At the r2SCAN+rVV10 level, Tb$_{6}$FeSb$_{2}$ in P$\bar{6}$2m shows a formation energy of -0.66 eV/atom. At the r2SCAN+rVV10 level, La$_{3}$Se$_{2}$S in I4/mmm shows a width of hyperbolic range of 0.00 eV and a mean interband ε2 from 800 to 2500 nm of 5.6. At the r2SCAN+SOC level, C2H5NS in P21/c shows a r2SCAN gap with the coupling of 2.95 eV. According to DFT (r2SCAN), Mg$_{2}$ScS$_{3}$ in P$\bar{3}$m1 has a reflectance (450 nm) of 16 %, a reflectance (550 nm) of 13 %, a reflectance (633 nm) of 9 % and a reflectance (650 nm) of 10 %.